Calculated properties

HSE06 hybrid DFT predicts that C on Ge's site in diamond-cubic Ge (Fd-3m) (at the measured lattice, charge 0, Td symmetry) has a ⟨d(C–Ge)⟩ (defect C, 4 neighbors, 64-site cell, 1 k-point) of 2.104 Å.